DFT-HSE06 predicts that NaO$_5$PZr (C2/c, monoclinic) has a calculated smallest direct gap of 5.90 eV.